Calculated properties

Li2Ba2AsP (space group Pmmn) | hybrid DFT (HSE06) | magnetic moment 0.0 Bohr magnetons per atom
Li<sub>4</sub>NiSn<sub>4</sub>O<sub>12</sub> (space group Pc) | DFT (r2SCAN) | shear modulus μ 63 GPa | elastic modulus 158 GPa
Zr<sub>3</sub>Ta<sub>2</sub>N<sub>4</sub> (space group P6<sub>3</sub>/mmc), (10-17) face | DFT (r2SCAN) | work function φ 3.3 eV
Zn<sub>15</sub>Ni<sub>13</sub>Al<sub>2</sub>O<sub>30</sub>(OH)<sub>2</sub> (space group Cm) | r2SCAN+U | formation energy per atom -1.5 eV/atom